Computed values

Calculations on an N atom (in C6H16HfN2; bonded to 2 C and Hf; accepting an H bond from O) of the adsorbed product of the step O-H* + O-Hf(NEtMe)3* → (O)2Hf(NEtMe)2* + HNEtMe (earlier: Hf(NEtMe)4 binds at O-H and loses NEtMe as HNEtMe) on hydroxylated monoclinic ZrO2 (-111) facet with 4.5 μ-OH groups per nm² (at a coverage of 0.75/nm²) with r²SCAN+rVV10 (remark: the product may have lower forms) yield a length of the N–C bond of 1.46 Å, a length of the N–Hf bond of 2.05 Å, a H···A contact length of the accepted hydrogen bond (D = O) of 2.08 Å and a vertical offset Δz from the highest non-H atom of the pre-adsorption surface of 2.1 Å.

With DFT (r2SCAN), we obtain for silicon carbide (SiC) (space group F-43m, cubic) (under uniaxial strain perpendicular to (110), in-plane lattice parameters fixed) a Si-C bond length (most elongated bond of this type) under a tensile strain of 15% of 2.070 Å, a Si-C bond length (most elongated bond of this type) under a tensile strain of 18% of 2.113 Å, a Si-C bond length (most elongated bond of this type) under a tensile strain of 21% of 2.158 Å, a Si-C bond length (most elongated bond of this type) under a tensile strain of 24% of 2.204 Å, a Si-C bond length (most elongated bond of this type) under a tensile strain of 27% of 2.249 Å and a Si-C bond length (most elongated bond of this type) under a tensile strain of 30% of 2.296 Å.

Calculations on W on Hf's site next to Y on Hf's site in monoclinic HfO2 (space group P21/c) (charge -1, spin 1, about C1 symmetry, nucleus: Hf with 7 O at 2.04 to 2.23 Å, 3.4 Å from the atom with the most spin) with PBEsol on HSE06 geometries (remark: hardly checked against measurements for such a metal; the isotropic part lacks core polarization) yield an isotropic component of the ¹⁷⁷Hf hyperfine tensor of 6.39 MHz and a ¹⁷⁷Hf anisotropic hyperfine parameter b (A∥ = a + 2b) of 0.17 MHz.

With DFT (r2SCAN), we obtain for wurtzite AlN with As on 2.08% of the anion sites (stress-free, Al48N47As cell, single domain) (remark: not checked against measurements) an e33 piezoelectric coefficient of 1.48 C/m2, an e31 piezoelectric coefficient of -0.56 C/m2, an e15 piezoelectric coefficient of -0.29 C/m2 and an e31,f of -0.97 C/m2.

With harmonic transition-state theory on optB88-vdW//rev-vdW-DF2, we obtain for the reaction Ta(NH2)Cp2* → Ta(NH2)(Cp)* + (Cp)* on N-terminated ε-TaN(10-11) (remark: the same calculation in rev-vdW-DF2 missed its lab check on barriers) a log10 k_fwd (s⁻¹) at 200 °C of 11.0, a log10 k_fwd (s⁻¹) at 300 °C of 11.4, a log10 k_fwd (s⁻¹) at 400 °C of 11.7 and a log10 of the site-normalized backward rate constant in s⁻¹ at unit coverages, 300 °C of 3.2.

With B3LYP-D4/C-PCM, we obtain for the second transition state in the aqueous cleavage of the Si-O bond of Si(OH)3-OB(OH)3⁻ (a cluster model of borosilicate glass) by H2PO4⁻ (3 further explicit waters, etchant at 1 mol/L, associative path; at this point: Si-O breaks) (remark: continuum solvation is poor at so high a charge) a d(Si–O) for the bond to the leaving group of 2.286 Å and an imaginary-mode frequency νi (magnitude) of 110 cm⁻¹.

With DFT (r2SCAN), we obtain for an O atom (bonded to 2 Ga and 2 Zn; to 2 Ga and 1 Zn without the defect; 3.04 Å from the defect) at an O vacancy (charge 0; the missing O was bonded to 2 Ga and 1 Zn; nearest metals Ga at 1.4 Å, Zn at 1.8 Å, Ga at 2.0 Å, Zn at 3.1 Å and Zn at 3.2 Å) in amorphous gallium-zinc oxide (1:1 Ga:Zn) (remark: such values missed their lab check; a learned potential made the glass) a NQCC C_Q for ¹⁷O of 3.32 MHz and an EFG asymmetry parameter η of 0.28.

Calculations on a V_O–2H complex near the Al2O3/Ga-terminated GaAs(001) interface (0.1 Å into the amorphous Al2O3 from interface 1, the upper cation-terminated (001) face of GaAs against Al2O3) with HISS (remark: one site in one model; includes a wider rearrangement of the stack; not checked against measurements) yield a −ΔE for the capture of 2 free H atoms, with q = +1 before and after capture of 3.50 eV, a −ΔE for the capture of 2 free H atoms, with q = 0 before and after capture of 4.54 eV, a −ΔE for the capture of 2 free H atoms, with q = -2 before and after capture of 5.69 eV and an energy released on binding 2 free H atoms, EF = E_CBM of GaAs of 4.72 eV.